{"formula": "amorphous oxide of In and Ga in the atomic ratio 1:5", "case": "Ga atom (bonded to 5 O at 1.87 to 2.08 Å), defect-free, quenched sample 5", "xc": "DFT-r2SCAN", "remark": "such values missed their lab check; a learned potential made the glass; the sign means little, as η is near 1", "⁷¹Ga C_Q [MHz]": 5.2, "EFG tensor asymmetry": 0.92}
{"formula": "amorphous Ga-Zn oxide (Ga:Zn = 5:1)", "case": "Ga atom (bonded to 4 O; 3.09 Å from the defect) at an O vacancy (charge +2; the missing O was bonded to 3 Ga; nearest metals Ga at 2.2 Å, Ga at 2.5 Å, Ga at 2.6 Å, Ga at 3.1 Å and Zn at 3.1 Å)", "xc": "LAK on r²SCAN geometries", "remark": "such values missed their lab check; a learned potential made the glass", "⁷¹Ga C_Q [MHz]": 13.4}
{"formula": "amorphous oxide of Ga and Zn in the atomic ratio 2:1", "case": "Ga atom (bonded to 4 O; 3.22 Å from the defect) at an O vacancy (charge 0; the missing O was bonded to 2 Ga and 1 Zn; nearest metals Ga at 1.7 Å, Zn at 1.7 Å, Ga at 2.4 Å, Ga at 3.2 Å and Ga at 3.5 Å)", "xc": "LAK on r²SCAN geometries", "remark": "such values missed their lab check; a learned potential made the glass", "⁷¹Ga C_Q [MHz]": 15.8}
{"formula": "non-crystalline Ga2O3", "case": "Ga atom (bonded to 4 O; to 5 O without the defect; 2.29 Å from the defect) at an O vacancy (charge 0; the missing O was bonded to 3 Ga; nearest metals Ga at 1.4 Å, Ga at 1.6 Å, Ga at 2.3 Å, Ga at 3.1 Å and Ga at 3.6 Å)", "xc": "HSE06 on r²SCAN geometries", "remark": "such values missed their lab check; a learned potential made the glass", "⁷¹Ga C_Q [MHz]": 19.7}
{"formula": "amorphous In-Ga-Zn oxide (In:Ga:Zn = 1:4:1)", "case": "Ga atom (bonded to 6 O; 3.67 Å from the defect) at interstitial H (charge -1; as a hydroxyl; nearest metals Ga at 2.4 Å, In at 2.7 Å, Ga at 3.0 Å, Ga at 3.3 Å and Ga at 3.4 Å)", "xc": "HSE06 on r²SCAN geometries", "remark": "such values missed their lab check; a learned potential made the glass; metals trap two of the electrons, and in HSE06 such forms are almost never as stable as charge +1; includes a lasting rearrangement of the glass", "⁷¹Ga C_Q [MHz]": 18.3}
{"formula": "amorphous oxide of In and Ga in the atomic ratio 1:1", "case": "Ga atom (bonded to 4 O; 3.71 Å from the defect) at two interstitial H from a split H2 (charge 0; as one H on metal and a hydroxyl; the metals nearest to either H are In at 1.8 Å, Ga at 2.3 Å, In at 2.7 Å, In at 2.7 Å and In at 2.8 Å)", "xc": "LAK on r²SCAN geometries", "remark": "such values missed their lab check; a learned potential made the glass", "⁷¹Ga C_Q [MHz]": 18.0}